We ran r²SCAN+rVV10 on C15 Cr2Ta and found that its magnetic moment is 0.0 μB/atom.
We ran DFT (r2SCAN) on cubic InKRb2F6 and found that its magnetic moment is 0.0 μB/atom.
We ran revTPSS on Al4Mn3 (space group Immm, #71) and found that its magnetic moment is 0.0 μB/atom.
When MgPd2In4 (space group P4/mmm) is calculated with DFT (r2SCAN), the magnetic moment is 0.0 μB/atom.